First-principles data

Mo3Si (space group Pm-3n), Ta migration by the vacancy mechanism, on Mo's site, paired with a vacancy of Mo, rich limits set by the pure elements or spontaneous vacancies, ignoring other compounds; PBEsol on r2SCAN geometries (remark: the same calculation in r2SCAN missed its lab check; an upper bound; diffusion in real samples may be far faster); Q with thermal equilibrium vacancies (Mo-rich limit): 5.57 eV; Q with thermal equilibrium vacancies (Si-rich limit): 5.07 eV
tungsten semicarbide (space group P-31m, no. 162), vacancy-mediated Na diffusion, W-site species + V_W pair, chemical-potential range cut off by elemental precipitation or spontaneous vacancies, stability against other compounds not imposed; PBEsol on r2SCAN geometries (remark: the same calculation in r2SCAN missed its lab check; diffusion in real samples may be far faster); Q with thermal equilibrium vacancies (W-rich limit): 5.14 eV; Q with thermal equilibrium vacancies (C-rich limit): 5.04 eV